r²SCAN+rVV10 run on CdZrF6 (Fm-3m), (001) surface, 12.7 Å film finished: electron affinity (EA) = 3.75 eV
hybrid DFT (HSE06) run on Ag₉Mg₂Sr (No. 12), In atom occupying an Ag lattice site (In_{Ag}) (site 1 of 3), 1 out of 27 finished: average DOS within approximately ±0.4 eV of the Fermi level = 0.305 states/eV per atom